α-Al2O3 (R-3c), Sn dopant on an Al site, BTE-RTA, T = 300 K, q = -1, n_def = 1e20 cm⁻³, carrier-phonon scattering not included by HSE06 (partly with r²SCAN force constants) + T-matrix and Boltzmann transport (remark: the same calculation in r2SCAN missed its lab check on dopants that give free carriers; the defect's scattering is probably a little low; may not be converged in the phonon mesh) → frequency below which phonons contribute 50% of κL 4.9 THz, mean free path below which phonons carry 50% of the heat 34 nm
tetragonal polymorph of ZrO2 (P42/nmc) with 3.12% of its cation sites taken by Lu and 3.12% by Nb, fully relaxed Zr30LuNbO64 supercell, one special quasi-random structure by r²SCAN+rVV10 (remark: not checked against measurements) → mean optical dielectric constant 5.11
N on O's site in amorphous InGaZnO4, at an O site originally bonded to Ga at 1.89 Å, Zn at 1.95 Å, In at 2.12 Å by HSE06 hybrid DFT (remark: a learned potential made the glass; not checked against measurements, and a related check on crystals missed; the RPA puts such levels lower in energy; one site in one model; includes a lasting rearrangement of the glass) → (+1/-1) transition level below the conduction band 0.92 eV
H atom at an interstitial site inside a suspended 2H-WS2 monolayer by rev-vdW-DF2 (remark: depends on the cell's size; the same atoms are lower as another defect; such values missed their lab check) → (0/-1) acceptor level above the valence band 2.11 eV, (0/-1) acceptor level below the conduction band -0.24 eV, ε(0/-1) − E_vac -3.82 eV